Q: What does SG4 give for Sc2Sb2Se3Te3 (space group Pm) (remark: doubtful: the cells may differ in a second way, such as a distortion that only some of them made, so their differences needn't come from the stated change)?
A: The energy of formation is -0.43 eV per atom.

Task: estimate the GGA-PBEsol result for CaC2 (space group I4/mmm).
Answer: mean electron mass 0.43 electron masses